Simulation summary

| formula | case | functional | remark | solution energy (taking up wurtzite BeO and giving off monoclinic HfO2) [eV per Be] | absolute value of the change in the vacuum potential jump on dopant incorporation [eV] |
|---|---|---|---|---|---|
| slab model of the tetragonal HfO$_2$ (101) surface (P42/nmc, free-standing, 6 cation layers) | 3.6 × 3.6 × 5.2 Å cell setting, adsorbate-free, 1 Hf-site Be dopant(s) and 1 vacant O site(s) per 45 Å² cell, dopants at mid-thickness | r2SCAN on r2SCAN+rVV10 geometries | not checked against measurements; the doped film is only metastable | 2.957 | 0.38 |